Computed values

Compound & Symmetry & Case & Functional & Calculated band gap [eV] \\
\hline
orthorhombic As₄Ga₅Sb & Imm2 & - & v2-sregTM & 0.48 \\
monoclinic Al₄GeO₈ & C2/m & - & r2SCAN+D3(BJ) & 4.80 \\
monoclinic La₆SSb₃Se₂ & C2/m & under uniaxial strain of +1.5% in the [010] direction & r2SCAN & 0.00 \\
CsAlSeS & Ama2 & +1% uniaxial strain along [001] & PBEsol & 3.00 \\